{"compound": "rhombohedral GaNi2Ca", "space_group": "R-3m", "method": "r2SCAN", "calculated electronic band gap [eV]": 0.0}